Formula & Symmetry & Theory & D(E$_{F}$) [per eV per atom] \\
\hline
orthorhombic Hf$_{2}$ZrZnN & #63 & DFT (r2SCAN) & 0.68 \\
Ca3Pd3TlPb2 & Amm2 & DFT (r2SCAN) & 0.41 \\
tetragonal Zr$_{2}$Pt$_{9}$Cu & #123 & DFT (r2SCAN) & 0.75 \\
hexagonal Nb$_{4}$AuInC$_{2}$ & #187 & DFT (r2SCAN) & 0.38 \\
monoclinic Mg$_{2}$HfNb$_{3}$N$_{6}$ & #12 & DFT (r2SCAN) & 0.28 \\
orthorhombic Zr$_{6}$MoIr$_{5}$ & #65 & DFT (r2SCAN) & 0.55 \\
orthorhombic Y$_{3}$RhPt$_{2}$ & #65 & DFT (r2SCAN) & 0.47 \\
hexagonal CeMgGa & #189 & DFT (r2SCAN) & 0.14 \\
Rh6IrZn & C2/m & DFT (r2SCAN) & 0.99 \\
hexagonal Ti$_{2}$PdCuGa$_{2}$ & #187 & DFT (r2SCAN) & 0.41 \\
Sc5Rh3 & P63/mcm & DFT (r2SCAN) & 0.95 \\
orthorhombic LaRhC$_{2}$ & #38 & DFT (r2SCAN) & 0.15 \\
SrRh2Zn & R-3m & DFT (r2SCAN) & 0.64 \\
cubic Cu$_{3}$ZrSe$_{4}$ & #215 & DFT (r2SCAN) & 1.00 \\
monoclinic Ba$_{4}$SrAg & #11 & DFT (r2SCAN) & 0.77 \\
monoclinic Y$_{4}$RuRh & #15 & DFT (r2SCAN) & 0.63 \\
tetragonal Mg$_{4}$NiRh & #123 & DFT (r2SCAN) & 0.35 \\
Y6Cu5Zn & Cmmm & DFT (r2SCAN) & 0.52 \\
monoclinic PtAgSb$_{6}$ & #12 & r2SCAN+rVV10 & 0.43 \\
hexagonal La$_{7}$Pd$_{3}$ & #186 & DFT (r2SCAN) & 1.04 \\
monoclinic Zr$_{3}$Ti$_{2}$Co$_{4}$ & #12 & DFT (r2SCAN) & 0.70 \\
triclinic Ca$_{6}$La$_{2}$Mn$_{7}$CrO$_{24}$ & #2 & r2SCAN+U & 0.071 \\
tetragonal Rh$_{4}$IrGa$_{5}$ & #123 & DFT (r2SCAN) & 0.31 \\
orthorhombic La$_{6}$InGa$_{2}$ & #71 & DFT (r2SCAN) & 0.91 \\
ThMn12-type ZrFe$_{12}$ & #139 & DFT (r2SCAN) & 0.54 \\
orthorhombic VCoB$_{2}$ & #62 & DFT (r2SCAN) & 0.59 \\
orthorhombic SrPd$_{5}$Ge$_{3}$ & #63 & DFT (r2SCAN) & 0.40 \\
rhombohedral Sc$_{4}$PdAgGa$_{2}$ & #166 & DFT (r2SCAN) & 0.51 \\
tetragonal CrZnAl$_{2}$ & #139 & DFT (r2SCAN) & 0.38 \\
Sr3CaAu6Sn4 & R-3m & DFT (r2SCAN) & 0.35 \\
orthorhombic YSc$_{2}$Sb & #63 & r2SCAN+rVV10 & 0.85 \\
orthorhombic Mg$_{3}$CrH$_{7}$ & #63 & DFT (r2SCAN) & 0.052 \\